Crystal & Space group & Case & Method & Result \\
\hline
zinc-blende ZnS & F-43m & -2.4% uniaxial strain along [111], other dimensions held & Stillinger-Weber (force field) & strain energy 4.814 meV atom⁻¹; uniaxial stress (tension positive) -3.647 GPa \\
B$_2$NAs & P$\bar{4}$m2 & +1.5% axial strain in the [110] direction & revPBE & strain energy 2.218 meV atom⁻¹; uniaxial stress (tension positive) 4.948 GPa \\
GeSSe & P3m1 & -1% axial strain in the [0001] direction & PET-OMat-S+D3(BJ) (machine-learned potential) & strain energy 0.028 meV atom⁻¹; uniaxial stress (tension positive) -0.111 GPa \\
SnSi5 & I-4m2 & +3% biaxial strain in the (001) plane, other dimensions held & DFT (LDA) & strain energy 22.01 meV atom⁻¹; mean in-plane stress σ$_∥$ (positive = tensile) 5.082 GPa \\
TaNi$_2$ & I4/mmm & +2% axial strain in the [110] direction & PET-MAD-S 1.6 (machine-learned potential) & strain energy 4.951 meV atom⁻¹; uniaxial stress (tension positive) 6.171 GPa \\
fluorite-type BaF$_2$ & - & +3% axial strain in the [110] direction & DFT-PBEsol & strain energy 3.612 meV atom⁻¹; uniaxial stress (tension positive) 2.002 GPa \\
Ba$_2$NH & R$\bar{3}$m & (0001) biaxial strain, ε = +0.5% & RPBE & strain energy 0.339 meV atom⁻¹; mean in-plane stress σ$_∥$ (positive = tensile) 0.416 GPa \\
TiMoN$_2$ & Imm2 & (001) biaxial strain, ε = -0.8% & PET-MAD-S 1.6 (machine-learned potential) & strain energy 2.460 meV atom⁻¹; mean in-plane stress σ$_∥$ (positive = tensile) -5.042 GPa \\
rock-salt CaTe & - & biaxially strained by -3% in the (111) plane, cell otherwise fixed & PET-OMAD-S (machine-learned potential) & strain energy 16.75 meV atom⁻¹; mean in-plane stress σ$_∥$ (positive = tensile) -3.012 GPa \\
anatase (TiO$_2$) & - & (001) biaxial strain, ε = +2% & Buckingham (force field) & strain energy 11.54 meV atom⁻¹; mean in-plane stress σ$_∥$ (positive = tensile) 7.922 GPa \\
BaAlGeH & P3m1 & (0001) biaxial strain, ε = -1% & DFT-r2SCAN & strain energy 2.061 meV atom⁻¹; mean in-plane stress σ$_∥$ (positive = tensile) -1.457 GPa \\
rock-salt LiCl & - & (110) biaxial strain, ε = -3% & DFT-r2SCAN & strain energy 8.546 meV atom⁻¹; mean in-plane stress σ$_∥$ (positive = tensile) -2.623 GPa \\